compound, space group, system, theory, remark, result
α-SnO, P4/nmm, "neutral Sn vacancy, 32-atom cell, Sn-rich", PBE+D3(BJ), -, formation energy E_f 2.16 eV
NbRu2Al, P4/mmm, "neutral Ru vacancy, 32-atom cell, from the pure elements", PBE, -, formation energy E_f 2.25 eV
W3GeSi5(100) surface, Fmm2, 9.1 Å thin film, PBE, doubtful: it includes the strain energy of another functional's geometry, surface energy 2.14 J/m²
w-BN, P63mc, "(11-20) surface, 3.8 Å film", PET-OMAD-S (machine-learned potential), -, surface energy 2.70 J/m²
Fe4CoPt5 intermetallic, P4/mmm, -, EAM (force field), -, cell volume per atom 12.8 A^3/atom
TaV, Cmmm, "(100) surface, 9.6 Å film", PBE, -, work function φ 3.71 eV
Ti3CN2(100) surface, P21/m, 5.2 Å thin film, PBE, -, electronic DOS in a window of about ±0.2 eV centered on the Fermi energy 0.572 states/eV per atom
In2NP(11-20) surface, P3m1, 7.8 Å thin film, HSE06, -, calculated Eg (direct) 1.232 eV
ScVTe10, Amm2, "sheet, 2 layers", LDA, doubtful, electronic DOS in a window of about ±0.2 eV centered on the Fermi energy 0.404 states/eV per atom
Ta3VZr4C4N4, P3m1, "Bi substituting for Ta, on 1 of 6 sublattice sites", r2SCAN, -, electronic DOS in a window of about ±0.4 eV centered on the Fermi energy 0.493 states/eV per atom
ordered Sc0.5In0.5N(110) surface, P4/mmm, 6.8 Å thin film, LDA, doubtful: it includes the strain energy of another functional's geometry, surface energy 1.23 J/m²
In2AlN2P, Cm, "neutral In vacancy (site 3 of 4), 36-atom cell", vdW-DF-cx, doubtful, net magnetic moment of the simulation cell (spin only) 0.333 μB; maximum local spin moment 0.103 μB